Within r2SCAN meta-GGA, the V_Ni⁰ defect in NiBa₄O₆ [R3̄c, #167] (44-atom cell, from the pure elements) is found to have a formation energy E_f of 5.59 eV.
The Zn_Cd⁰ defect in ordered Cd₀.₅Zn₀.₅Te [P3m1, #156] (36-atom cell, from the pure elements) was studied in AM05 (remark: doubtful: it includes the strain energy of another functional's geometry), where its formation energy E_f equals 0.03 eV.
Within r2SCAN+D3(BJ)-ATM, a neutral Cu interstitial in In3GaAl2P6 [Cm] (36-atom cell, from the pure elements) is found to have a formation energy E_f of 1.96 eV.
Within SevenNet-l3i5 (machine-learned potential), the V_Mo⁰ defect (site 4 of 5) in Mo₁₄WNb [P4/mmm, #123] (32-atom cell, from the pure elements) is found to have a formation energy E_f of 2.94 eV.
The V_Ta⁰ defect in Al₃Ru₆Ta₂Ti [P3̄m1, #164] (36-atom cell, from the pure elements) was studied in SG4 (remark: doubtful: it includes the strain energy of another functional's geometry), where its formation energy E_f equals 5.63 eV.
Within PET-OMat-S (machine-learned potential), the Zn_Br⁰ defect in a sheet of zinc dibromide (ZnBr₂) (36-atom cell, Zn-rich) is found to have a formation energy E_f of 1.48 eV.
Within r2SCAN meta-GGA, the Hᵢ⁰ defect in RhIr₂Cr [Amm2, #38] (32-atom cell, from the pure elements) is found to have a formation energy E_f of 0.42 eV.
Within r2SCAN meta-GGA, the V_Hf⁰ defect (next to 4 S and 2 Se) in TaHf₃S₂Se₆ [P2/m, #10] (36-atom cell, from the pure elements) (remark: doubtful: it includes the strain energy of another functional's geometry) is found to have a formation energy E_f of 6.03 eV.